Calculated properties

TASK gives interstitial H near the interface of SiO2 on the polar faces of GaN (1.8 Å into the amorphous SiO2 from interface 1, the Ga face, (0001), of GaN against SiO2, bonded to 1 O at charge +1, bonded to 1 Si at charge -1) (remark: one site in one model; includes a wider rearrangement of the stack; its depth differs with its charge; the same calculation in HSE06 missed its lab check) an ε(+1/-1) − E$_{VBM}$, GaN of 1.90 eV.
r2SCAN with a full core hole predicts that an O atom (neighbours Ga at 1.91 Å (which has 5 O), In at 2.09 Å (6 O), In at 2.11 Å (5 O)) in amorphous oxide of In and Ga in the atomic ratio 1:1 (pristine, quenched model 5, 1 eV broadening, energies calibrated against the measured ZnO peak) (remark: such values missed their lab check; a learned potential made the glass) has a X-ray absorption onset E$_{onset}$ at the O K edge (0.25 Mb criterion) of 531.57 eV, an O K-edge XAS centroid (528–548 eV) of 538.62 eV, an E$_{peak}$ (O K-edge XAS, peak 1 of 2) of 533.0 eV and an O K-edge NEXAFS peak energy (2nd peak out of 2) of 539.9 eV.
r2SCAN+rVV10//rev-vdW-DF2 gives the reaction CH3CH* + O* → CH2CH* + OH* on Rh(100) (remark: the same calculation in rev-vdW-DF2 missed its lab check; a lower path, on which other bonds change too, may exist) an activation energy E$_a$ (reference: reactants adsorbed separately) of 1.25 eV.
r2SCAN ΔSCF on r2SCAN+rVV10 geometries gives an F atom (bonded to P of the surface; one of 2 alike) of reacted NF3 (split into N (on In and P), 2 × F (on P) and F (on In)) on pristine InP (110) facet (adsorbed at a surface density of 0.68 × 10¹⁴ per cm²) (remark: not checked against measurements; other products may be lower) a F 1s binding energy shift relative to F bonded to N in gas-phase NF$_3$ of -3.79 eV, an initial-state contribution to the F 1s core-level shift relative to F bonded to N in gas-phase NF$_3$ of -1.54 eV and a final-state term of ΔBE(F 1s) vs. gas-phase NF$_3$ (reference F bonded to N) of -2.25 eV.
PBEsol ΔSCF on r2SCAN+rVV10 geometries gives a surface Ga atom (bonded to 3 N, and to Pt of the adsorbate; level with the adsorbate-free surface's top heavy atom) beside reacted Pt(MeCp)Me3 (split into C8H13Pt (on Ga and N) and CH3 (on Ga)) on pristine GaN (10$\bar{1}$0) facet (adsorbed at a surface density of 1.01 × 10¹⁴ per cm²) (remark: its lab check passed, but had no case like this; other products may be lower) a XPS chemical shift of Ga 2p3/2 from the substrate component of -0.03 eV.
DD-PBE0 on HSE06 geometries predicts that a strontium atom occupying a zirconium lattice site complexed with the oxygen vacancy ($\mathrm{Sr_{Zr}}$–$\mathrm{V_{O}}$) in baddeleyite (ZrO$_2$) (charge +1, spin 1/2, on the O site with 3 Zr at a mean 2.09 Å, about C1 symmetry, nucleus: Sr with 7 O at 2.29 to 3.01 Å, part of the defect, 4.24 Å from the atom with the most spin) (remark: this charge is never the stable one; the isotropic part lacks core polarization) has a strontium-87 Fermi-contact hyperfine coupling of -3.38 MHz and a b(⁸⁷Sr) (hyperfine convention A∥ = a + 2b) of -1.71 MHz.
PBEsol gives a single Sb adatom at an A step (with a square microfacet) of Zn(0001) (remark: the same calculation in r2SCAN+rVV10 missed its lab check on barriers) an E$_a$ for hopping on the upper terrace of 0.128 eV, an energy barrier for hops parallel to the step, at its lower edge of 0.508 eV, a barrier for adatom descent by rolling over the step edge, from the upper-edge site of 0.066 eV, an Ehrlich–Schwöbel barrier via hopping (saddle-point energy at the step minus that on the terrace) of -0.062 eV, a step-descent barrier by exchange, from the upper step edge of 0.066 eV and a step-edge (Ehrlich–Schwoebel) barrier for interlayer exchange, descent saddle minus terrace saddle of -0.062 eV.
PBEsol predicts that the band of the bend of SiH bonded to three Si (8 modes per cell) at the reacting site after the step GaCl3(g) → GaCl2* + Cl* (at two bonded surface atoms (bare Si and bare Si)) on otherwise H-covered Si(110) (1.3 nm² cell) (remark: not checked against measurements; the product may have lower forms) has an infrared intensity per cell for polarization perpendicular to the surface of 2.9 km/mol.
r2SCAN+rVV10 gives the etch step (*N)2(*NH)Si(SH) + HCl(g) → (*N)2(*NH)SiCl + H2S(g) (HCl replacing SH) on β-Si$_3$N$_4$(0001) surface with 6.0 NH$_2$ groups and 6.0 NH groups per nm² (computational cell spanning 1.50 nm² in the surface plane) (remark: the saddle may be that of another motion) a Δμ$_z$ per cell (TS − initial surface, z pointing out of the surface) of -0.92 e Å.
rev-vdW-DF2 predicts that the band of the Si-O stretch of OH bonded to Si (the lower in wavenumber of 2 such; one mode per cell) at the reacting site after the step O-H* + O-MoOCl3* → (O)2MoOCl2* + HCl (earlier: MoOCl4 binds at O-H and loses Cl as HCl) on amorphous SiO$_2$ with a surface OH density of 4.1 nm⁻² (cell covering 1.5 square nanometres) (remark: such values missed their lab check in r2SCAN+rVV10; one small patch, and a learned potential made the glass; the product may have lower forms) has a harmonic wavenumber of 892 cm⁻¹.
r2SCAN+rVV10 gives a C atom (bonded to 3 H and Si; one of 3 alike) of intact adsorbed SiMe3Cl on bare 4H-SiC(11-20) (coverage 0.93 per nm²) (remark: at best metastable, as a reacted form is lower) a C-H bond distance of 1.09 Å, a C-Si bond distance of 1.85 Å and a z − z(top heavy atom of the adsorbate-free surface) of 3.5 Å.
rev-vdW-DF2 gives the reaction Al(iPr-amd)Cl2* → AlCl2* + iPr-amd* on Al/Cu-terminated η2-CuAl(001) (axes b < c < a) (iPr-amd: N,N'-diisopropylacetamidinate) a TS Al···N distance (bond cleavage) of 2.62 Å, a transition-state imaginary-mode wavenumber with immobile slab atoms, sign dropped of 83 cm⁻¹, a total net Bader charge of the adsorbed species in the TS geometry of -0.83 e and a zero-point energy correction to the forward activation energy of 0.00 eV.